Task: estimate the r²SCAN result for Li₃LaBi₂ (P-3m1, trigonal).
Answer: CV per unit volume at 298 K (r²SCAN, harmonic) 1.56 MJ/(m³·K)

Task: estimate the r²SCAN result for Li₃LaSb₂ (P-3m1, trigonal).
Answer: CV per unit volume at 298 K (r²SCAN, harmonic) 1.63 MJ/(m³·K)